{"compound": "Al2 Rh1 Ti1", "space_group": "P-6m2, no. 187", "method": "GGA-PBEsol", "formation energy [eV per atom]": -0.52}
{"compound": "Al2 As2 In3 P3", "space_group": "R3m, no. 160", "method": "PET-MAD-S 1.6 (machine-learned potential)", "softest optical mode frequency at q = 0 (negative if unstable) [cm⁻¹]": 38.84}